Computed values

Compound & Case & Functional & Remark & Reaction energy of ligand uptake [eV] \\
\hline
NiF2(110) & reaction NiBr* + F* + HBr(g) → NiBr2* + HF(g) at a top Ni atom (originally bonded to 5 F), 1.20 nm² cell & HSE06-D3(BJ)//r2SCAN+rVV10 & not checked against measurements; a state may be metastable & -0.58 \\
fluorinated monoclinic ZrO2(-111), with 18.0 F per nm² & reaction ZrBr3* + F* + HBr(g) → ZrBr4* + HF(g) at a top Zr atom (originally bonded to 6 F; already out on the surface, 6.4 Å from its lattice site), in a rebuilt form of the surface, 1.33 nm² cell & RPBE//r2SCAN+rVV10 & not checked against measurements; a state may be metastable; the surface has many rebuilt forms, and lower ones may exist; the surface is metastable, as it has a lower form & 0.66 \\